Computed values

At the GGA-PBE level, the (001) surface of orthorhombic PtSi (Pnma) (5.9 Å film) (remark: doubtful: it includes the strain energy of another functional's geometry) shows a specific surface energy of 1.42 J/m2. According to GGA-PBE, cubic BAs (110) (F-43m) (21.9 Å slab) (remark: doubtful: it includes the strain energy of another functional's geometry) has a specific surface energy of 1.48 J/m2. At the LAK level, CaGaGeH (11-20) (P3m1) (4.2 Å slab) (remark: doubtful: it includes the strain energy of another functional's geometry) shows a specific surface energy of 0.72 J/m2. At the GGA-PBEsol level, ordered TiGe0.5Si1.5 (110) (C2221) (6.0 Å slab) shows a specific surface energy of 1.90 J/m2. At the GGA-PBEsol level, the (001) surface of wolframite-type ScTaO4 (P2/c) (5.1 Å film) shows a specific surface energy of 1.32 J/m2. According to MACE-MPA-0 (machine-learned potential), wurtzite AlN (10-10) (P63mc) (5.4 Å slab) has a specific surface energy of 1.91 J/m2. According to GGA-PBEsol, the (001) surface of rock-salt HfN (Fm-3m) (6.8 Å film) (remark: doubtful: it includes the strain energy of another functional's geometry) has a specific surface energy of 1.89 J/m2. At the DFT-LDA level, ordered Mg0.2Zn0.8S (100) (Imm2) (3.8 Å slab) (remark: doubtful: it includes the strain energy of another functional's geometry) shows a specific surface energy of 0.61 J/m2. At the MACE-MPA-0 (machine-learned potential) level, the (11-20) surface plane of Ru-Rh compound RuRh (R-3m) (8.1 Å slab) shows a specific surface energy of 2.67 J/m2. At the revPBE level, the (001) surface of eta-AuSn4 (Ccce) (6.7 Å film) shows a specific surface energy of 0.43 J/m2. At the GGA-PBE level, the (10-11) surface of NaHg2 (P6/mmm) (10.7 Å film) shows a specific surface energy of 0.24 J/m2. At the rVV10 level, In2S2Se (100) (C2) (4.9 Å slab) (remark: doubtful: it includes the strain energy of another functional's geometry) shows a specific surface energy of 0.45 J/m2. According to PET-OMAD-S (machine-learned potential), the (11-20) surface of MgS2 (R-3m) (4.0 Å film) has a specific surface energy of 0.54 J/m2. According to GGA-PBE, ordered In0.5Al0.5N (11-20) (R3m) (6.7 Å slab) has a specific surface energy of 1.37 J/m2. According to DFT-LDA, ordered Hf0.4Zr0.2Ti0.4N (010) (Imm2) (6.6 Å slab) (remark: doubtful: it includes the strain energy of another functional's geometry) has a specific surface energy of 1.84 J/m2. At the r2SCAN meta-GGA level, the (001) surface of Ta2WSi6 (C222) (19.6 Å film) (remark: doubtful: it includes the strain energy of another functional's geometry) shows a specific surface energy of 2.34 J/m2. According to r2SCAN meta-GGA, the (001) surface of HfPdSi (Pnma) (11.3 Å film) has a specific surface energy of 2.54 J/m2. According to GGA-PBEsol, the (010) surface of PdAuSn8 (C222) (11.6 Å film) has a specific surface energy of 0.45 J/m2. According to PET-MAD-S 1.6 (machine-learned potential), the (11-20) surface of TaVN2 (P-6m2) (7.2 Å film) has a specific surface energy of 3.35 J/m2. At the DFT-LDA level, the (0001) surface plane of W-Co-Al compound WCoAl (P3112) (6.4 Å slab) shows a specific surface energy of 2.09 J/m2. At the MACE-MPA-0+D3(BJ) (machine-learned potential) level, the (100) surface of ZnSnO3 (C2/m) (6.3 Å film) shows a specific surface energy of 0.91 J/m2. According to r2SCAN meta-GGA, the (100) surface plane of titanium molybdenum nitride (TiMoN) (Imma) (4.1 Å slab) has a specific surface energy of 2.10 J/m2. At the GGA-PBEsol level, Pb3SSe2 (11-20) (P-3m1) (8.7 Å slab) (remark: doubtful: it includes the strain energy of another functional's geometry) shows a specific surface energy of 0.44 J/m2. According to GGA-PBE, Ga2NAs (11-20) (R3m) (3.6 Å slab) has a specific surface energy of 0.19 J/m2.